When gaseous POF2⁺ (cation of: difluorooxophosphorus) is calculated with ωB97M-V//ωB97X-D3(BJ), the ground-state spin multiplicity is 1.
We ran ωB97M-V//ωB97X-D3(BJ) on gaseous BiOCl (name: chlorooxobismuth) and found that its ground-state spin multiplicity is 1.
When gaseous OsF6⁺ (cation of: osmium hexafluoride) is calculated with ωB97M-V//ωB97X-D3(BJ), the ground-state spin multiplicity is 2.
When gaseous Co(SiCl3)(CO)2⁺ (cation of: dicarbonyl(trichlorosilyl)cobalt) is calculated with ωB97M-V//ωB97X-D3(BJ), the ground-state spin multiplicity is 2.
When gaseous InCl(NEt2)⁺ (cation of: chloro(diethylamido)indium) is calculated with ωB97M-V//ωB97X-D3(BJ) (remark: the ion is at best metastable), the ground-state spin multiplicity is 1.
When gaseous Hf(MeCp)⁻ (anion of: (methylcyclopentadienyl)hafnium) is calculated with ωB97M-V//ωB97X-D3(BJ) (remark: a ground state's spin is unsure; more diffuse functions might bind the anion more), the ground-state spin multiplicity is 3.
When gaseous YCl⁻ (anion of: yttrium monochloride) is calculated with ωB97M-V//ωB97X-D3(BJ), the ground-state spin multiplicity is 2.
We ran ωB97M-V//ωB97X-D3(BJ) on gaseous Pt(OH)2⁺ (cation of: dihydroxoplatinum) (remark: a ground state's spin is unsure) and found that its ground-state spin multiplicity is 2.
When gaseous Co(acac)(C2H4)2 (acac: acetylacetonato) is calculated with ωB97M-V//PBE0-D3(BJ) (remark: a ground state's spin is unsure), the ground-state spin multiplicity is 3.
We ran ωB97M-V//ωB97X-D3(BJ) on gaseous InMe(nBu)⁻ (anion of: butyl(methyl)indium) and found that its ground-state spin multiplicity is 1.
We ran ωB97M-V//ωB97X-D3(BJ) on gaseous HfMeF2⁺ (cation of: difluoro(methyl)hafnium) and found that its ground-state spin multiplicity is 1.
When gaseous Ti(OtBu)3⁻ (anion of: tris(tert-butoxo)titanium) is calculated with ωB97M-V//ωB97X-D3(BJ), the ground-state spin multiplicity is 1.